First-principles data

Q: What does DFT-r2SCAN give for trigonal MnFeGe (P-3m1)?
A: The cell volume per atom is 13.1 Å3/atom.

Task: estimate the r2SCAN+rVV10 result for orthorhombic Y2ZrS5 (Cmcm).
Answer: cell volume per atom 26.8 Å3/atom

Q: What does r2SCAN+rVV10 give for orthorhombic CsLi2TaSe4 (Ama2)?
A: The cell volume per atom is 30.4 Å3/atom.

Task: estimate the DFT-r2SCAN result for Sc2NiAu (P4/mmm).
Answer: cell volume per atom 17.5 Å3/atom

Task: estimate the DFT-r2SCAN result for hexagonal Sc3Mg (P63/mmc).
Answer: cell volume per atom 24.3 Å3/atom

Task: estimate the DFT-r2SCAN result for tetragonal TlLaCr2O8 (P4/nnc).
Answer: cell volume per atom 15.3 Å3/atom

Task: estimate the r2SCAN+rVV10 result for orthorhombic Rb2MgBr3Cl (Immm).
Answer: cell volume per atom 31.6 Å3/atom

Q: What does DFT-r2SCAN give for cubic Hf3NbN (Pm-3m)?
A: The cell volume per atom is 17.6 Å3/atom.

Q: What does DFT-r2SCAN give for monoclinic Na3BiSiO4(CO3) (P21/m)?
A: The cell volume per atom is 13.1 Å3/atom.

Task: estimate the r2SCAN+rVV10 result for monoclinic Rb8O5 (C2/m).
Answer: cell volume per atom 27.9 Å3/atom

Q: What does DFT-r2SCAN give for monoclinic SrCePuN3 (P21/m)?
A: The cell volume per atom is 16.9 Å3/atom.

Q: What does DFT-r2SCAN give for tetragonal Mg2NbPt3 (P4/mmm)?
A: The cell volume per atom is 15.7 Å3/atom.

Q: What does DFT-r2SCAN give for rhombohedral Na2Zn3Cl8 (R-3m)?
A: The cell volume per atom is 22.6 Å3/atom.

Task: estimate the DFT-r2SCAN result for orthorhombic Mg2Pd8Sb (Immm).
Answer: cell volume per atom 16.3 Å3/atom

Q: What does DFT-r2SCAN give for monoclinic RbSrRuO3 (C2/m)?
A: The cell volume per atom is 17.2 Å3/atom.

Task: estimate the DFT-r2SCAN result for monoclinic Cu2Cl3 (Cc).
Answer: cell volume per atom 22.1 Å3/atom

Q: What does r2SCAN+rVV10 give for monoclinic BaAg2SiTeS3 (Cm)?
A: The cell volume per atom is 24.8 Å3/atom.

Q: What does DFT-r2SCAN give for cubic Cu3SbF12 (Im-3m)?
A: The cell volume per atom is 14.5 Å3/atom.

Task: estimate the DFT-r2SCAN result for YbPtH4 (Cmcm).
Answer: cell volume per atom 9.6 Å3/atom

Q: What does DFT-r2SCAN give for orthorhombic Y2Al2Sn (Cmmm)?
A: The cell volume per atom is 23.0 Å3/atom.

Q: What does DFT-r2SCAN give for orthorhombic Mn5Ga (Cmmm)?
A: The cell volume per atom is 14.6 Å3/atom.

Task: estimate the DFT-r2SCAN result for tetragonal Cs3NiH5 (P4/mbm).
Answer: cell volume per atom 22.2 Å3/atom

Task: estimate the DFT-r2SCAN result for tetragonal Ta2Au (I4/mmm).
Answer: cell volume per atom 17.6 Å3/atom

Q: What does r2SCAN+rVV10 give for monoclinic Sb2Se (P21/m)?
A: The cell volume per atom is 29.3 Å3/atom.